Relaxed structures from a DFT study of Fe on Au's site at the 1/2⟨110⟩ 60° dislocation in Au (Fm-3m)

They can include metastable forms and reference structures, such as a clean host or a free molecule. Learned potentials proposed many of the starting structures, and made any amorphous part.

The defect in the dipole's cell (Au629Fe, net moment 3.2 μB), relaxed in PBEsol with the first 423 atoms held:
630
Lattice="43.9403 0 -0.7218 1.2405 28.2963 0.7132 0 0 8.6613" pbc="T T T"
Au 20.598 1.246 -0.286
Au 22.343 3.484 -0.265
Au 42.462 10.467 -0.264
Au 44.093 12.923 -0.321
Au 29.203 5.614 -0.243
Au 34.266 5.583 -0.192
Au 24.117 5.735 -0.234
Au 30.933 7.942 -0.177
Au 25.957 8.037 -0.189
Au 40.888 8.031 -0.162
Au 37.557 10.347 -0.157
Au 39.202 12.779 -0.186
Au 41.219 1.049 -0.068
Au 39.33 5.637 -0.109
Au 35.922 7.942 -0.146
Au 32.637 10.303 -0.128
Au 27.719 10.375 -0.126
Au 42.842 3.41 -0.025
Au 24.541 12.894 -0.036
Au 21.354 15.452 0.074
Au 19.93 20.302 0.224
Au 3.418 10.666 0.269
Au 1.867 8.208 0.388
Au 1.799 15.387 0.369
Au 20.11 27.293 0.397
Au 0.494 5.775 0.713
Au 44.384 24.811 0.692
Au 2.457 1.239 0.805
Au 4.097 3.591 0.917
Au 7.662 1.351 1.085
Au 18.012 1.334 1.193
Au 12.848 1.4 1.218
Au 19.751 3.582 1.217
Au 31.735 5.588 1.218
Au 26.666 5.664 1.198
Au 21.545 5.822 1.233
Au 5.761 5.899 1.224
Au 43.357 8.107 1.224
Au 40.011 10.398 1.245
Au 41.647 12.837 1.196
Au 43.294 15.285 1.17
Au 9.334 3.659 1.262
Au 14.542 3.7 1.284
Au 36.798 5.597 1.295
Au 16.305 5.97 1.303
Au 33.429 7.931 1.283
Au 28.44 7.978 1.257
Au 38.409 7.977 1.301
Au 23.492 8.119 1.263
Au 18.646 8.322 1.307
Au 30.175 10.324 1.317
Au 35.1 10.313 1.308
Au 25.274 10.454 1.323
Au 43.805 1.14 1.448
Au 40.27 3.332 1.357
Au 41.872 5.698 1.374
Au 11.007 5.981 1.366
Au 9.122 8.33 1.445
Au 13.89 8.419 1.369
Au 20.42 10.669 1.357
Au 15.572 10.831 1.417
Au 22.11 13.006 1.426
Au 10.721 10.801 1.496
Au 12.356 13.234 1.533
Au 17.24 13.196 1.471
Au 18.917 15.545 1.533
Au 4.005 22.616 1.545
Au 2.067 27.171 1.468
Au 5.866 10.718 1.619
Au 7.485 13.149 1.627
Au 9.132 15.587 1.625
Au 14.023 15.634 1.564
Au 20.619 17.889 1.6
Au 10.79 18.008 1.618
Au 15.715 18.008 1.606
Au 7.477 20.34 1.625
Au 12.456 20.394 1.639
Au 9.081 22.722 1.625
Au 5.604 24.982 1.56
Au 7.237 27.334 1.633
Au 4.296 8.295 1.67
Au 4.246 15.476 1.737
Au 5.88 17.917 1.686
Au 2.531 20.204 1.712
Au 17.445 20.357 1.665
Au 14.144 22.739 1.703
Au 19.211 22.674 1.725
Au 10.732 25.063 1.705
Au 0.971 10.565 1.813
Au 2.598 13.026 1.765
Au 0.98 17.745 1.847
Au 20.953 24.951 1.775
Au 15.841 25.058 1.786
Au 12.407 27.382 1.825
Au 17.54 27.356 1.858
Au 43.414 27.073 2.108
Au 1.488 3.501 2.22
Au 3.093 5.848 2.314
Au 5.052 1.319 2.366
Au 20.598 1.246 2.601
Au 10.262 1.38 2.627
Au 22.343 3.484 2.622
Au 6.723 3.623 2.591
Au 29.203 5.614 2.644
Au 42.462 10.467 2.623
Au 44.093 12.923 2.566
Au 44.024 20.101 2.555
Au 15.429 1.388 2.66
Au 11.938 3.695 2.737
Au 17.148 3.66 2.698
Au 34.266 5.583 2.695
Au 24.117 5.735 2.653
Au 18.942 5.908 2.709
Au 30.933 7.942 2.711
Au 35.922 7.942 2.741
Au 25.957 8.037 2.698
Au 40.888 8.031 2.725
Au 21.054 8.219 2.725
Au 37.557 10.347 2.73
Au 39.202 12.779 2.701
Au 41.219 1.049 2.819
Au 39.33 5.637 2.779
Au 8.383 5.939 2.796
Au 13.651 5.997 2.784
Au 11.514 8.386 2.846
Au 16.263 8.397 2.781
Au 32.637 10.303 2.759
Au 27.719 10.375 2.761
Au 22.843 10.556 2.78
Au 17.998 10.77 2.828
Au 42.842 3.41 2.863
Au 13.146 10.839 2.897
Au 24.541 12.894 2.851
Au 19.678 13.114 2.891
Au 14.798 13.238 2.943
Au 1.439 22.538 2.922
Au 3.031 24.902 2.941
Au 6.713 8.3 2.967
Au 8.297 10.752 2.992
Au 9.92 13.196 3.019
Au 21.354 15.452 2.961
Au 11.576 15.624 3.033
Au 16.472 15.608 2.99
Au 18.173 17.963 3.049
Au 6.548 22.679 3.028
Au 4.653 27.264 2.984
Au 5.044 13.1 3.134
Au 6.69 15.538 3.118
Au 8.333 17.971 3.086
Au 13.252 18.023 3.052
Au 4.998 20.283 3.091
Au 19.93 20.302 3.111
Au 9.963 20.378 3.069
Au 14.952 20.387 3.098
Au 11.613 22.74 3.112
Au 8.168 25.039 3.072
Au 3.418 10.666 3.156
Au 3.428 17.845 3.199
Au 16.676 22.719 3.165
Au 18.393 25.019 3.232
Au 13.289 25.069 3.204
Au 9.827 27.364 3.191
Au 1.867 8.208 3.275
Au 1.799 15.387 3.256
Au 20.11 27.293 3.284
Au 14.975 27.384 3.3
Au 0.494 5.775 3.6
Au 44.384 24.811 3.579
Au 2.457 1.239 3.692
Au 4.097 3.591 3.804
Au 7.662 1.351 3.972
Au 18.012 1.334 4.08
Au 12.848 1.4 4.105
Au 19.751 3.582 4.104
Au 9.334 3.659 4.149
Au 31.735 5.588 4.105
Au 26.666 5.664 4.085
Au 21.545 5.822 4.12
Au 5.761 5.899 4.111
Au 28.44 7.978 4.144
Au 43.357 8.107 4.111
Au 40.011 10.398 4.132
Au 41.647 12.837 4.083
Au 43.294 15.285 4.057
Au 40.27 3.332 4.244
Au 14.542 3.7 4.171
Au 36.798 5.597 4.182
Au 16.305 5.97 4.191
Au 33.429 7.931 4.17
Au 38.409 7.977 4.188
Au 23.492 8.119 4.15
Au 18.646 8.322 4.194
Au 30.175 10.324 4.204
Au 35.1 10.313 4.195
Au 25.274 10.454 4.21
Au 20.42 10.669 4.245
Au 43.805 1.14 4.335
Au 41.872 5.698 4.261
Au 11.007 5.981 4.253
Au 9.122 8.33 4.332
Au 13.89 8.419 4.257
Au 15.572 10.831 4.304
Au 22.11 13.006 4.313
Au 10.721 10.801 4.383
Au 12.356 13.234 4.42
Au 17.24 13.196 4.358
Au 18.917 15.545 4.42
Au 4.005 22.616 4.433
Au 5.604 24.982 4.447
Au 2.067 27.171 4.355
Au 5.866 10.718 4.506
Au 7.485 13.149 4.514
Au 9.132 15.587 4.512
Au 14.023 15.634 4.451
Au 20.619 17.889 4.487
Au 10.79 18.008 4.505
Au 15.715 18.008 4.493
Au 7.477 20.34 4.512
Au 12.456 20.394 4.526
Au 9.081 22.722 4.512
Au 7.237 27.334 4.52
Au 4.296 8.295 4.557
Au 4.246 15.476 4.624
Au 5.88 17.917 4.573
Au 2.531 20.204 4.599
Au 17.445 20.357 4.552
Au 14.144 22.739 4.59
Au 19.211 22.674 4.612
Au 10.732 25.063 4.592
Au 0.971 10.565 4.7
Au 2.598 13.026 4.652
Au 0.98 17.745 4.734
Au 20.953 24.951 4.662
Au 15.841 25.058 4.673
Au 12.407 27.382 4.712
Au 17.54 27.356 4.746
Au 43.414 27.073 4.996
Au 1.488 3.501 5.107
Au 3.093 5.848 5.201
Au 5.052 1.319 5.253
Au 44.024 20.101 5.442
Au 20.598 1.246 5.488
Au 10.262 1.38 5.514
Au 15.429 1.388 5.547
Au 22.343 3.484 5.51
Au 6.723 3.623 5.478
Au 29.203 5.614 5.531
Au 24.117 5.735 5.54
Au 42.462 10.467 5.51
Au 44.093 12.923 5.453
Au 11.938 3.695 5.624
Au 17.148 3.66 5.586
Au 34.266 5.583 5.582
Au 18.942 5.908 5.596
Au 30.933 7.942 5.598
Au 35.922 7.942 5.628
Au 25.957 8.037 5.586
Au 40.888 8.031 5.612
Au 21.054 8.219 5.612
Au 32.637 10.303 5.647
Au 37.557 10.347 5.617
Au 27.719 10.375 5.648
Au 39.202 12.779 5.588
Au 41.219 1.049 5.706
Au 39.33 5.637 5.666
Au 8.383 5.94 5.683
Au 13.651 5.997 5.671
Au 11.514 8.386 5.733
Au 16.263 8.397 5.668
Au 22.843 10.556 5.667
Au 17.998 10.77 5.715
Au 24.541 12.894 5.738
Au 42.842 3.41 5.75
Au 13.145 10.839 5.784
Au 19.678 13.114 5.778
Au 14.798 13.238 5.83
Au 21.354 15.452 5.848
Au 1.439 22.538 5.809
Au 3.031 24.902 5.828
Au 6.713 8.3 5.855
Au 8.297 10.752 5.879
Au 9.92 13.196 5.906
Au 11.576 15.624 5.92
Au 16.472 15.608 5.877
Au 13.252 18.023 5.939
Au 18.173 17.963 5.936
Au 6.548 22.679 5.916
Au 4.653 27.264 5.871
Au 3.418 10.666 6.043
Au 5.044 13.1 6.021
Au 6.69 15.538 6.005
Au 8.333 17.971 5.973
Au 4.998 20.283 5.978
Au 19.93 20.302 5.998
Au 9.963 20.378 5.956
Au 14.952 20.387 5.985
Au 11.613 22.74 5.999
Au 8.168 25.039 5.959
Au 1.799 15.387 6.143
Au 3.428 17.845 6.086
Au 16.676 22.719 6.052
Au 18.393 25.019 6.119
Au 13.289 25.069 6.091
Au 9.827 27.364 6.078
Au 1.867 8.208 6.162
Au 20.11 27.293 6.171
Au 14.975 27.384 6.187
Au 0.494 5.775 6.487
Au 44.384 24.811 6.466
Au 2.457 1.239 6.579
Au 4.097 3.591 6.692
Au 7.662 1.351 6.859
Au 43.294 15.285 6.944
Au 18.012 1.334 6.968
Au 12.848 1.4 6.992
Au 19.751 3.582 6.991
Au 9.334 3.659 7.037
Au 31.735 5.588 6.992
Au 26.666 5.664 6.973
Au 21.545 5.822 7.007
Au 5.761 5.899 6.998
Au 28.44 7.978 7.031
Au 23.492 8.119 7.038
Au 43.357 8.107 6.999
Au 40.011 10.398 7.019
Au 41.647 12.837 6.971
Au 40.27 3.332 7.131
Au 14.542 3.7 7.058
Au 36.798 5.597 7.069
Au 41.872 5.698 7.149
Au 11.007 5.981 7.14
Au 16.305 5.97 7.078
Au 33.429 7.931 7.057
Au 38.409 7.977 7.075
Au 18.646 8.322 7.081
Au 13.89 8.419 7.144
Au 30.175 10.324 7.091
Au 35.1 10.313 7.083
Au 25.274 10.454 7.098
Au 20.42 10.669 7.131
Au 43.805 1.14 7.223
Au 9.122 8.33 7.219
Au 15.572 10.831 7.191
Au 22.11 13.006 7.2
Au 17.24 13.196 7.245
Au 2.067 27.171 7.242
Au 10.721 10.801 7.27
Au 12.356 13.234 7.307
Au 18.917 15.545 7.307
Au 14.023 15.634 7.338
Au 4.005 22.616 7.32
Au 5.604 24.982 7.334
Au 4.296 8.295 7.444
Au 5.866 10.718 7.393
Au 7.485 13.149 7.402
Au 9.132 15.587 7.399
Au 20.619 17.889 7.374
Au 10.79 18.008 7.392
Au 15.715 18.008 7.38
Au 7.477 20.34 7.399
Au 12.456 20.394 7.413
Au 17.445 20.357 7.439
Au 9.081 22.722 7.399
Au 7.237 27.334 7.407
Au 2.598 13.026 7.539
Au 4.246 15.476 7.511
Au 5.88 17.917 7.461
Au 2.531 20.204 7.486
Au 14.144 22.739 7.477
Au 19.211 22.674 7.499
Au 20.953 24.951 7.549
Au 10.732 25.063 7.479
Au 0.971 10.565 7.586
Au 0.98 17.745 7.621
Au 15.841 25.058 7.56
Au 12.407 27.382 7.599
Au 17.54 27.356 7.633
Au 43.414 27.073 7.883
Au 1.488 3.502 7.994
Au 5.052 1.319 8.14
Au 3.093 5.848 8.088
Au 44.024 20.101 8.33
Au 10.262 1.38 8.401
Au 15.429 1.388 8.434
Au 6.723 3.623 8.365
Au 11.938 3.695 8.511
Au 17.148 3.66 8.472
Au 18.942 5.908 8.483
Au 21.054 8.219 8.499
Au 8.383 5.939 8.569
Au 13.651 5.997 8.558
Au 11.514 8.386 8.62
Au 16.263 8.397 8.555
Au 22.843 10.556 8.554
Au 17.998 10.77 8.602
Au 6.713 8.3 8.741
Au 13.146 10.839 8.671
Au 19.678 13.114 8.665
Au 14.798 13.238 8.717
Au 1.439 22.538 8.695
Au 3.031 24.902 8.715
Au 8.297 10.752 8.766
Au 9.92 13.196 8.793
Au 11.576 15.624 8.807
Au 16.472 15.608 8.764
Au 13.252 18.023 8.826
Au 18.173 17.963 8.823
Au 9.963 20.378 8.843
Au 6.548 22.679 8.802
Au 8.168 25.039 8.846
Au 4.653 27.264 8.757
Au 5.044 13.1 8.908
Au 6.69 15.538 8.892
Au 8.333 17.971 8.86
Au 4.998 20.283 8.865
Au 14.952 20.387 8.872
Au 11.613 22.74 8.886
Au 16.676 22.719 8.939
Au 3.428 17.845 8.973
Au 18.393 25.019 9.006
Au 13.289 25.069 8.977
Au 9.827 27.364 8.965
Au 14.975 27.384 9.074
Au 30.897 0.944 -0.379
Au 25.763 1.043 -0.359
Au 36.044 0.953 -0.279
Au 27.481 3.315 -0.309
Au 32.586 3.255 -0.284
Au 37.707 3.279 -0.156
Au 40.847 15.216 -0.2
Au 42.471 17.648 -0.217
Au 29.424 12.729 -0.065
Au 34.315 12.703 -0.105
Au 35.971 15.121 -0.088
Au 37.594 17.567 -0.058
Au 31.097 15.104 -0.015
Au 26.219 15.23 0.035
Au 32.74 17.519 0.032
Au 39.176 20.027 -0.025
Au 27.901 17.568 0.098
Au 23.052 17.791 0.144
Au 29.626 19.929 0.144
Au 34.383 19.931 0.085
Fe 32.181 22.352 0.149
Au 37.45 22.374 0.12
Au 24.839 20.127 0.2
Au 26.954 22.426 0.215
Au 33.877 24.585 0.184
Au 28.72 24.67 0.226
Au 21.762 22.607 0.272
Au 39.131 24.688 0.311
Au 23.532 24.858 0.302
Au 30.443 26.938 0.263
Au 35.596 26.927 0.287
Au 25.277 27.092 0.324
Au 40.813 26.993 0.541
Au 42.772 22.468 0.581
Au 33.467 0.94 1.09
Au 28.333 0.975 1.065
Au 23.185 1.14 1.118
Au 30.034 3.274 1.136
Au 35.143 3.258 1.211
Au 24.92 3.387 1.151
Au 38.634 0.98 1.278
Au 36.76 12.732 1.305
Au 38.407 15.169 1.305
Au 40.023 17.603 1.318
Au 41.594 20.024 1.277
Au 31.87 12.699 1.362
Au 26.978 12.795 1.392
Au 33.533 15.103 1.395
Au 35.17 17.516 1.435
Au 28.656 15.142 1.455
Au 23.786 15.341 1.499
Au 30.328 17.515 1.513
Au 32.01 20.002 1.537
Au 36.769 19.987 1.49
Au 25.476 17.675 1.568
Au 27.247 20.017 1.62
Au 34.778 22.331 1.553
Au 29.639 22.357 1.6
Au 31.348 24.612 1.616
Au 36.515 24.647 1.645
Au 22.399 20.226 1.661
Au 40.099 22.418 1.672
Au 24.336 22.521 1.693
Au 26.127 24.754 1.708
Au 33.024 26.926 1.701
Au 27.863 26.999 1.733
Au 38.201 26.961 1.82
Au 22.69 27.199 1.808
Au 41.769 24.724 1.985
Au 30.897 0.947 2.506
Au 25.765 1.043 2.529
Au 36.048 0.957 2.607
Au 27.481 3.318 2.577
Au 32.587 3.256 2.602
Au 37.708 3.279 2.731
Au 40.847 15.216 2.687
Au 42.471 17.648 2.67
Au 29.423 12.729 2.822
Au 34.315 12.701 2.781
Au 35.972 15.122 2.799
Au 37.593 17.567 2.829
Au 31.097 15.103 2.872
Au 26.219 15.23 2.922
Au 32.742 17.513 2.916
Au 39.177 20.025 2.862
Au 27.9 17.57 2.985
Au 23.052 17.791 3.031
Au 29.637 19.935 3.03
Au 34.379 19.926 2.976
Au 32.227 22.357 3
Au 37.468 22.377 3.003
Au 24.84 20.127 3.089
Au 26.949 22.431 3.099
Au 33.945 24.643 3.081
Au 28.738 24.668 3.107
Au 30.446 26.943 3.15
Au 21.76 22.608 3.159
Au 39.142 24.692 3.196
Au 23.533 24.858 3.19
Au 35.615 26.944 3.173
Au 25.278 27.092 3.212
Au 40.818 26.995 3.428
Au 42.775 22.469 3.468
Au 33.469 0.944 3.979
Au 28.332 0.98 3.953
Au 23.184 1.14 4.005
Au 30.035 3.272 4.024
Au 24.92 3.388 4.038
Au 35.145 3.26 4.099
Au 38.638 0.983 4.166
Au 31.87 12.698 4.249
Au 36.759 12.73 4.192
Au 38.407 15.169 4.192
Au 40.023 17.603 4.205
Au 41.594 20.025 4.164
Au 26.979 12.796 4.279
Au 28.657 15.143 4.342
Au 33.535 15.095 4.282
Au 35.167 17.517 4.323
Au 23.786 15.341 4.386
Au 30.327 17.509 4.398
Au 32.005 19.942 4.449
Au 36.77 19.988 4.377
Au 25.477 17.677 4.455
Au 27.253 20.021 4.505
Au 22.398 20.227 4.548
Au 34.856 22.339 4.452
Au 29.577 22.36 4.504
Au 31.334 24.635 4.527
Au 36.543 24.66 4.536
Au 40.104 22.419 4.56
Au 24.333 22.523 4.579
Au 26.132 24.754 4.595
Au 33.024 26.936 4.59
Au 27.868 26.998 4.62
Au 38.212 26.969 4.708
Au 22.689 27.199 4.694
Au 41.77 24.725 4.873
Au 30.898 0.943 5.397
Au 25.764 1.043 5.415
Au 36.049 0.958 5.495
Au 27.481 3.317 5.467
Au 32.587 3.256 5.49
Au 37.708 3.279 5.619
Au 40.847 15.216 5.575
Au 42.471 17.648 5.557
Au 29.423 12.728 5.709
Au 34.315 12.699 5.67
Au 35.971 15.123 5.685
Au 37.594 17.568 5.715
Au 39.177 20.026 5.748
Au 31.097 15.1 5.76
Au 26.219 15.23 5.809
Au 32.743 17.509 5.809
Au 27.9 17.57 5.872
Au 23.052 17.791 5.918
Au 29.637 19.936 5.92
Au 34.378 19.931 5.86
Au 37.466 22.378 5.9
Au 33.946 24.644 5.949
Au 24.841 20.128 5.973
Au 26.95 22.431 5.992
Au 32.218 22.361 5.955
Au 21.76 22.607 6.046
Au 28.74 24.667 6.004
Au 30.449 26.939 6.041
Au 39.138 24.693 6.086
Au 23.533 24.858 6.077
Au 35.617 26.945 6.062
Au 25.277 27.092 6.098
Au 40.816 26.995 6.317
Au 42.771 22.469 6.355
Au 28.334 0.974 6.839
Au 33.467 0.939 6.867
Au 23.185 1.14 6.892
Au 30.034 3.273 6.91
Au 24.92 3.388 6.925
Au 35.143 3.258 6.986
Au 38.634 0.98 7.054
Au 31.87 12.698 7.136
Au 36.76 12.732 7.078
Au 38.407 15.169 7.079
Au 40.023 17.603 7.092
Au 41.594 20.025 7.052
Au 26.978 12.795 7.166
Au 28.656 15.142 7.229
Au 33.533 15.101 7.17
Au 35.17 17.517 7.211
Au 23.786 15.34 7.273
Au 30.328 17.514 7.284
Au 25.476 17.675 7.342
Au 36.769 19.988 7.263
Au 27.247 20.017 7.39
Au 32.007 19.996 7.361
Au 22.399 20.226 7.435
Au 34.779 22.339 7.352
Au 29.637 22.359 7.408
Au 40.096 22.418 7.447
Au 31.352 24.603 7.442
Au 36.515 24.651 7.427
Au 24.336 22.521 7.466
Au 26.127 24.753 7.481
Au 33.026 26.923 7.48
Au 27.863 26.999 7.504
Au 38.2 26.962 7.597
Au 22.69 27.199 7.582
Au 41.766 24.723 7.76
